Computed values

## Cu1 In2 O6 Sn1 in P-6m2
r2SCAN results
remark: doubtful: it includes the strain energy of another functional's geometry
formation energy from the elements: -1.46 eV atom⁻¹

## TaCoCu in Imma
PBEsol results
formation energy from the elements: -0.05 eV atom⁻¹

## AgSi4 in Fmmm
PBEsol results
formation energy from the elements: 0.29 eV atom⁻¹

## Co1 Sc1 Te1 in P-43m
SevenNet-l3i5 (machine-learned potential) results
formation energy from the elements: -0.34 eV atom⁻¹

## Bi1 Sb5 Tl6 in P-4m2
PBE results
formation energy from the elements: 0.15 eV atom⁻¹

## ordered Pt2Ge1.5Si1.5 in P-6m2
SevenNet-l3i5 (machine-learned potential) results
formation energy from the elements: -0.45 eV atom⁻¹

## Ge1 Ni1 Pt3 Si3 in Pm
MACE-MPA-0 (machine-learned potential) results
formation energy from the elements: -0.58 eV atom⁻¹

## B2 S6 Sc1 Y1 in R-3
PET-OMat-S+D3(BJ) (machine-learned potential) results
formation energy from the elements: -1.24 eV atom⁻¹

## Sn1 Te4 Zr1 in P-3m1
PET-MAD-S 1.6 (machine-learned potential) results
remark: doubtful: it includes the strain energy of another functional's geometry
formation energy from the elements: -0.60 eV atom⁻¹

## Ga2 Hg1 Sn1 in Cm
PBEsol results
formation energy from the elements: 0.03 eV atom⁻¹

## Cd1 Mg2 O6 Zn3 in Cm
PBEsol results
formation energy from the elements: -1.76 eV atom⁻¹

## As4 Ca1 Co4 Sr1 in C2/m
PBE results
formation energy from the elements: -0.55 eV atom⁻¹